PET-MAD-S 1.6 (machine-learned potential) run on dolomite (CaMgC2O6), at 6 gigapascals finished: isotropic average of the lattice thermal conductivity tensor at 300 K = 7.856 W/(m·K), κ_lat ⊥ c at 300 K = 8.232 W/(m·K), c-axis phonon thermal conductivity κph at T = 300 K = 7.103 W/(m·K), average κL at 300 K (isotopically pure) = 7.910 W/(m·K) [experimental value: CaMgC2O6 (dolomite, R-3) at ambient pressure: thermal conductivity = 5.3 W/(m K) (293 K), thermal conductivity = 4.7 W/(m K) (single crystal, in the basal plane, 298 K), thermal conductivity = 4.3 W/(m K) (single crystal, along c, 298 K)]
PET-OMAD-S (machine-learned potential) run on GaBPSb [#156], at 6 gigapascals finished: isotropic average of the lattice thermal conductivity tensor at 300 K = 53.18 W/(m·K), κ_lat ⊥ c at 300 K = 59.46 W/(m·K), c-axis phonon thermal conductivity κph at T = 300 K = 40.63 W/(m·K), average κL at 300 K (isotopically pure) = 55.57 W/(m·K)
PBEsol run on LiMgAs [#216], at 5 gigapascals (remark: doubtful) finished: isotropic average of the lattice thermal conductivity tensor at 300 K = 16.89 W/(m·K), average κL at 300 K (isotopically pure) = 17.14 W/(m·K)
PET-OMAD-S (machine-learned potential) run on wurtzite ZnS [P63mc], +0.75% biaxial strain in the (0001) plane finished: isotropic average of the lattice thermal conductivity tensor at 300 K = 38.26 W/(m·K), κ_lat ⊥ c at 300 K = 38.46 W/(m·K), c-axis phonon thermal conductivity κph at T = 300 K = 37.86 W/(m·K), average κL at 300 K (isotopically pure) = 43.11 W/(m·K) [experimental value: unstrained ZnS (cubic, F-43m): thermal conductivity = 26.6 W/(m K) (single crystal, 298 K); unstrained ZnS (phase not stated): thermal conductivity = 27 W/(m K) (polycrystal, CVD, multispectral grade); unstrained ZnS (wurtzite, P63mc): thermal conductivity = 27 W/(m K) (in the basal plane)]
PET-MAD-S 1.6 (machine-learned potential) run on Cd2STe [#115] finished: isotropic average of the lattice thermal conductivity tensor at 300 K = 5.157 W/(m·K), κ_lat ⊥ c at 300 K = 5.425 W/(m·K), c-axis phonon thermal conductivity κph at T = 300 K = 4.620 W/(m·K), average κL at 300 K (isotopically pure) = 5.254 W/(m·K)
PET-OMat-S (machine-learned potential) run on Al2PSb [#156], -1.5% isotropic strain within the (0001) plane finished: isotropic average of the lattice thermal conductivity tensor at 300 K = 24.64 W/(m·K), κ_lat ⊥ c at 300 K = 27.91 W/(m·K), c-axis phonon thermal conductivity κph at T = 300 K = 18.12 W/(m·K), average κL at 300 K (isotopically pure) = 24.99 W/(m·K)